Simulation summary

## Ca2ZnNSb in P4/mmm, neutral N vacancy, 30-atom cell
GGA-PBEsol results
density of states within about 0.4 eV of the Fermi level: 0.160 states/eV per atom

## CV2 in P-3m1, No. 164
r²SCAN results
lattice constant a: 2.880 Å
lattice constant c: 4.502 Å
density: 5.847 g/cm³
mean distance to the nearest neighbour: 2.021 Å
mean distance from C to its 6 nearest neighbours: 2.021 Å
observed: a = 2.906, c = 4.597 Å (Mo2C type, pseudohexagonal), density 5.75 g/cm³ (Mo2C type, x-ray)

## La2NbIr4Ge3 in P-4m2, neutral Ge vacancy (4-fold site), 30-atom cell
GGA-PBEsol results
density of states within about 0.4 eV of the Fermi level: 0.617 states/eV per atom

## Cu3SbTe4(100) surface in I-42m, No. 121, 6.0 Å thick
DFT-LDA results
work function: 5.10 eV

## Al(001) surface in Fm-3m, No. 225, 10.0 Å thick
r²SCAN results
work function: 4.37 eV
observed: work function 4.41 eV (fcc, (001) face)

## ordered PbS0.2Te0.8 in C2/m, No. 12, point defect Na_{Pb} (next to 6 Te), 1 out of 15
HSE results
substitution energy: -0.21 eV

## Cu2InSi in P21/m, No. 11
GGA-PBEsol results
theoretical band gap: 0.00 eV

## VCl2I in Amm2, No. 38, point defect Pb_{V}, 1 out of 8
DFT-LDA results
density of states within about 0.4 eV of the Fermi level: 0.620 states/eV per atom
spin polarisation near the Fermi level: 88.96 %
net spin moment of the cell: 12.97 μB
largest spin moment on one atom: 1.962 μB